Computed values

Calculations on a 2D sheet of copper iodide with DFT (LDA) yield a me* of 0.33 m_0.

Calculations on TlGeI3 (P21/m) with DFT-PBE yield a me* of 0.37 m_0.

Calculations on In₄Ga₄SSe₇ (P3m1) (+0.75% biaxial strain in the (0001) plane) with PBE+D3(BJ) yield a me* of 0.09 m_0.

With DFT-PBEsol, we obtain for Mg₃ZnTe₄ (Cmmm) (remark: doubtful: the gap is so narrow that the bands may be inverted) a me* of 0.49 m_0.

With DFT-PBEsol, we obtain for BaSrTi2O6 (Cm) (+3% shear strain between [100] and [010]) a me* of 0.63 m_0.

Calculations on galena (lead(II) sulfide) (Fm-3m) (at 1 GPa) with GLLB-SC yield a me* of 0.19 m_0. Experimentally, PbS (Fm-3m) has an electron mass of 0.16 m_e (300 K, n-type, 1-17e17 cm-3, apparent Faraday mass assuming spherical energy surfaces, Faraday rotation).

With MS2, we obtain for LiMg₆GaO₈ (P4/mmm) (+2% uniaxial strain along [110], other dimensions held) a me* of 0.41 m_0.

With PBE+D3(BJ), we obtain for ZnGaAlO₄ (Imma) (-2.4% biaxial strain in the (001) plane) a me* of 0.30 m_0.

With GFN1-xTB (tight binding), we obtain for SnSi₇C₈ (R3m) (+2% uniaxial strain along [11-20]) a me* of 0.68 m_0.

With DFT (r2SCAN), we obtain for ScSnGeSbSe₅ (P3m1) (-1% biaxial strain in the (0001) plane) a me* of 0.62 m_0.

With DFT (LDA), we obtain for Sn2Zn2SSe3 (Pm) (at 2 GPa) a me* of 0.24 m_0.

With DFT-PBE, we obtain for GeSi₃ (P2/m) (-0.5% uniaxial strain along [100]) (remark: doubtful: the gap is so narrow that the bands may be inverted) a me* of 0.27 m_0.

With DFT-PBEsol, we obtain for GeSiO₄ (P2) a me* of 0.50 m_0.

With DFT-PBEsol, we obtain for Sc₃InAl₂N₆ (P4mm) a me* of 0.23 m_0.

With DFT-PBE, we obtain for Ge₄TiSnO₈ (P2/m) (remark: doubtful) a me* of 1.20 m_0.

Calculations on rhombohedral perovskite rubidium germanium iodide with rSCAN (remark: doubtful: the k-mesh, or the interpolation on it, may be too coarse) yield a me* of 0.09 m_0.

With PW91, we obtain for CdZn5S3Se3 (Cm) (+1.5% biaxial strain in the (100) plane) a me* of 0.14 m_0.

With mBJ, we obtain for Hf₃ZrO₈ (I-42m) (-3% uniaxial strain along [001]) a me* of 1.21 m_0.

Calculations on vacancy-ordered double perovskite Cs2SnCl6 (Fm-3m) (+2.4% uniaxial strain along [001], other dimensions held) with DFT (LDA) yield a me* of 0.45 m_0.

With DFT (r2SCAN), we obtain for CSiO₄ (Imm2) (at 7.5 GPa) a me* of 0.66 m_0.

Calculations on LiGaO2 (I41/amd) with DFT (LDA) yield a me* of 0.35 m_0.

With DFT-PBEsol, we obtain for cubic Y2O3 (Ia-3) a me* of 0.52 m_0.

With GLLB-SC, we obtain for β-silicon carbide (+2% uniaxial strain along [110]) a me* of 0.31 m_0. When unstrained SiC (zincblende, F-43m) is measured, the electron mass is 0.31 m_e.

With rev-vdW-DF2, we obtain for W₃MoTe₈ (P-6m2) (+2.4% uniaxial strain along [11-20], other dimensions held) (remark: doubtful) a me* of 0.83 m_0.